DFT results

MACE-MPA-0 (machine-learned potential) gives Nb2MoCN2 (P-6m2, #187) a bulk modulus B of 325 GPa.
DFT-PBEsol predicts that ScAlN2 (P-4m2) has a bulk modulus B of 169 GPa.